Computed values

β-Si3N4(0001) functionalized with NH2 at 6.0/nm² and NH at 6.0/nm², band of the symmetric N-H stretch of weakly hydrogen-bonded NH2 bonded to Hf and Si (one mode per cell) at the reacting site before the step N-Hf(NH2)(NMe2)2* + NH3 → N-Hf(NH2)2(NMe2)* + HNMe2 (earlier: Hf(NMe2)4 binds at N-H and loses NMe2 as HNMe2, then NH3 replaces the grafted group's NMe2 with NH2, releasing HNMe2), lateral cell size 1.5 nm² by DFT-PBEsol (remark: not checked against measurements; rough, from few k-points) -> infrared intensity (per cell, summed over both in-plane directions) 35 km/mol
hydroxylated α-Al2O3(0001) surface with 15.3 bridging OH groups per nm², band of the Hf-O stretch of O bonded to two Al and Hf (mixed with the Al-O stretch of O bonded to two Al and Hf; one mode per cell) at the reacting site after the step O-H* + HfCl4 → O-HfCl3* + HCl, lateral cell size 1.4 nm² by r2SCAN+rVV10 (remark: not checked against measurements; the product may have lower forms) -> infrared intensity (per cell, field normal to the surface) 120 km/mol
AlN(10-10) slab with a single H adsorbed on every top-layer N and a single NH2 on every top-layer Al, band of the Al-N stretch of NH2 bonded to Al (the higher in wavenumber of 2 such; one mode per cell) at the reacting site before the step N-H* + HfCl4 → N-HfCl3* + HCl, lateral cell size 0.9 nm² by r2SCAN+rVV10 (remark: not checked against measurements; less sure, as it couples to atoms that were held) -> infrared intensity (per cell, field normal to the surface) 130 km/mol
Ru(0001) (clean), band of the antisymmetric C-H stretch of CH3 bonded to O (2 modes per cell) at the reacting site before the step OMe* → H2C=O* + H* (earlier: OMe is adsorbed alone), lateral cell size 1.0 nm² by DFT-PBEsol (remark: not checked against measurements) -> infrared intensity (per cell, field normal to the surface) 0.0 km/mol
OH-terminated α-cristobalite SiO2(101) with 4.9 single Si-OH groups per nm², band of the O-H stretch of weakly hydrogen-bonded OH bonded to Hf and Si (one mode per cell) at the reacting site after the step O-HfCl3* + iPrOH → O-HfCl2(OiPr)* + HCl (earlier: HfCl4 binds at O-H and loses Cl as HCl), lateral cell size 1.6 nm² by DFT-PBEsol (remark: not checked against measurements; another conformer than in r2SCAN+rVV10; the product may have lower forms) -> infrared intensity (per cell, field normal to the surface) 1.3 km/mol
bare p(2x2) Si(100) slab with buckled Si–Si dimers, band of the skeletal bend at CH bonded to two C and Hf (the lower in wavenumber of 2 such; 2 modes per cell) at the reacting site after the step HfCp(NMe2)3 → Hf(C5H5)(NMe2)2* + NMe2*, lateral cell size 1.2 nm² by DFT-PBEsol (remark: not checked against measurements; the product may have lower forms; rough, from few k-points) -> infrared intensity (per cell, summed over both in-plane directions) 2.0 km/mol
amorphous InGaZnO4 with 6.9 OH per nm², band of the Ga-O stretch of OH bonded to Ga (the higher in wavenumber of 2 such; one mode per cell) at the reacting site before the step O-H* + O-AlMe2* → (O)2AlMe* + CH4 (earlier: AlMe3 monomer binds at O-H and loses Me as CH4), 1.2 nm² cell by DFT-PBEsol (remark: not checked against measurements; one small patch, and a learned potential made the glass) -> infrared intensity (per cell, field normal to the surface) 5.2 km/mol
Mo(110) (clean), band of the antisymmetric C-H stretch of CH3 bonded to In and Mo (one mode per cell) at the reacting site after the step InMe3 → InMe2* + Me*, lateral cell size 1.1 nm² by r2SCAN+rVV10 (remark: not checked against measurements; the product may have lower forms) -> infrared intensity (per cell, field normal to the surface) 0.2 km/mol
bare p(2x2) Ge(100) slab with buckled Ge–Ge dimers, band of the antisymmetric C-H stretch of CH3 bonded to N (2 modes per cell) at the reacting site after the step SiMe3(NMe2) → SiMe3* + NMe2*, lateral cell size 1.3 nm² by DFT-PBEsol (remark: not checked against measurements; the product may have lower forms) -> infrared intensity (per cell, field normal to the surface) 7.3 km/mol
amorphous HfO2 with 6.7 OH/nm², band of the bend of OH bonded to two Hf (mixed with the antisymmetric Hf-O stretch of OH bonded to two Hf; the 5th highest in wavenumber of 5 such; one mode per cell) at the reacting site before the step O-HfCl3* + H2O → O-HfCl2(OH)* + HCl (earlier: HfCl4 binds at O-H and loses Cl as HCl), lateral cell size 1.2 nm² by rev-vdW-DF2 (remark: not checked against measurements; one small patch, and a learned potential made the glass) -> infrared intensity (per cell, field normal to the surface) 0.2 km/mol
clean GaN(10-10) slab, band of the torsion of CH3 bonded to Si (one mode per cell) at the reacting site after the step SiMe3(NMe2) → SiMe3* + NMe2*, lateral cell size 1.0 nm² by r2SCAN+rVV10 (remark: not checked against measurements; the product may have lower forms) -> infrared intensity (per cell, field normal to the surface) 0.0 km/mol
W(110) (clean), band of the bend of CH bonded to two C and Ru (mixed with the C-C stretch of CH bonded to two C and Ru; the highest in wavenumber of 6 such; 2 modes per cell) at the reacting site after the step RuCp2 → Ru(C5H5)* + C5H5*, lateral cell size 1.1 nm² by DFT-PBEsol (remark: not checked against measurements; the product may have lower forms) -> infrared intensity (per cell, field normal to the surface) 0.0 km/mol